First-principles data

## H interstitial near the interface of noncrystalline SiO2 on noncrystalline InGaZnO4 (model 2), 0.4 Å into the amorphous SiO2 from interface 2, bonded to 1 O at charge +1, bonded to 1 Zn at charge -1
TASK results
remark: one site in one model; shallow levels aren't counted; its depth differs with its charge
stable charge state at the VBM of amorphous InGaZnO4: 1 e
thermodynamically stable charge state for E_F at the a-InGaZnO4 CBM: -1 e

## V_O–2H complex near the interface of a-Al2O3 on a-InGaZnO4, 1.6 Å into the amorphous InGaZnO4 from interface 2
HISS results
remark: one site in one model; shallow levels aren't counted; the passivant doesn't stay bonded at the defect; a nearby site is lower; a lower state of another sort isn't counted; includes a wider rearrangement of the stack
stable charge state at the VBM of amorphous InGaZnO4: 4 e
thermodynamically stable charge state for E_F at the a-InGaZnO4 CBM: 2 e

## a-HfO2/a-InGaZnO4 interface with a nearby oxygen vacancy, 6.5 Å into the amorphous InGaZnO4 from interface 2, at a site bonded to 1 Ga + 1 In + 1 Zn
HISS results
remark: one site in one model; shallow levels aren't counted; a nearby site is lower; a lower state of another sort isn't counted; a lower structure may be missing
stable charge state at the VBM of amorphous InGaZnO4: 2 e
thermodynamically stable charge state for E_F at the a-InGaZnO4 CBM: 0.00 e